Calculated properties

orthorhombic TaRh₃Ge (Cmmm) was studied in r2SCAN, where its formation enthalpy equals -0.5 eV per atom.
CuAuCdO (P4mm) was studied in r2SCAN, where its formation enthalpy equals -0.6 eV per atom.
orthorhombic SrCaWO₅ (P2₁2₁2₁) was studied in r2SCAN, where its formation enthalpy equals -3.0 eV per atom.
Within r2SCAN+rVV10, Cr2NbN2 (P-3) (no spin) is found to have a formation enthalpy of -0.5 eV per atom.
tetragonal MnAlSi (P4/nmm) was studied in r2SCAN, where its formation enthalpy equals -0.3 eV per atom.
monoclinic Sc₅MgSi (P2₁/m) was studied in r2SCAN, where its formation enthalpy equals -0.3 eV per atom.
Within r2SCAN+rVV10, orthorhombic MgAl₂S₄ (magnesium thioaluminate) (Pmmn) (spin polarisation off) is found to have a formation enthalpy of -1.4 eV per atom.
Within r2SCAN, trigonal GaSi₅ (P3̄m1) is found to have a formation enthalpy of 0.0 eV per atom.
Within r2SCAN, tetragonal Y₂Ge₃N₄ (P4̄2₁m) is found to have a formation enthalpy of -0.8 eV per atom.
Within r2SCAN, Tm3ScS6 (C2/m) is found to have a formation enthalpy of -2.3 eV per atom.
CoPd5Si3 (Amm2) was studied in r2SCAN, where its formation enthalpy equals -0.6 eV per atom.
Within r2SCAN, tetragonal Li₃Fe₄As₄ (P4mm) is found to have a formation enthalpy of -0.4 eV per atom.